Computed values

Ti3ZrBi2P2 in P3m1, on the lattice of Hf3ZrBi2P2; r²SCAN; D(E) averaged from about 0.2 eV below to about 0.2 eV above EF 0.408 states/eV per atom; Voigt–Reuss–Hill shear modulus 51.29 GPa; Young's modulus E in the Hill approximation 124.5 GPa; C11 131.0 GPa; C12 42.65 GPa; C13 43.78 GPa
TaIrCo4 in F-43m, +0.75% biaxial strain in the (001) plane; HSE06; D(E) averaged from about 0.2 eV below to about 0.2 eV above EF 0.387 states/eV per atom; spin polarisation of the electronic states near the Fermi level -75.46 %; maximum local spin moment 2.112 μB
LuFeNO in P4/mmm; PBEsol+SOC; D(E) averaged from about 0.2 eV below to about 0.2 eV above EF 0.685 states/eV per atom; maximum local spin moment 3.412 μB; largest single-atom μ_orb (magnitude) 0.090 μB
Fe5CoPd2Ni2 in P4/mmm, +1% biaxial strain in the (001) plane; HISS; D(E) averaged from about 0.2 eV below to about 0.2 eV above EF 0.325 states/eV per atom; spin polarisation of the electronic states near the Fermi level -42.20 %; maximum local spin moment 3.482 μB